Simulation summary

| crystal | space group | functional | result |
|---|---|---|---|
| Cd8Zr3TiO16 | #3 | DFT-r2SCAN | electron effective mass m* 0.37 m₀ |
| Zr6RuSe2 | P-62m | PET-OMat-S (machine-learned potential) | E_f -0.7 eV per atom |